DFT results

Calculations on Ca5 Ga2 N4 (Cmce, #64) with PBEsol yield a formation enthalpy of -0.88 eV per atom.